First-principles data

According to r2SCAN+rVV10//rev-vdW-DF2, the reaction Ru(acac)3* → Ru(acac)2* + acac* on Ru(0001) precovered with 1.3 acac per nm² (1.59 nm² cell, acac: acetylacetonate) (remark: the same calculation in rev-vdW-DF2 missed its lab check on clean surfaces' barriers; the barrier may be too high, as the path starts above the reactants' lowest state; any barrier to entering the layer is left out; DFT didn't follow the whole path) has a transition-state energy referenced to the vapor-phase reactant of -2.17 eV.
At the optB88-vdW//rev-vdW-DF2 level, the reaction MoO2Cl2* → MoOCl2* + O* on Mo(110) precovered with 5.3 Cl per nm² (1.12 nm² cell) (remark: the same calculation in rev-vdW-DF2 missed its lab check on clean surfaces' barriers; the layer rearranges into a higher form than its reference, and a lower one may exist) shows a transition-state energy referenced to the vapor-phase reactant of -3.38 eV and a ΔETS relative to the clean surface (gas-phase reference for both) of 1.34 eV.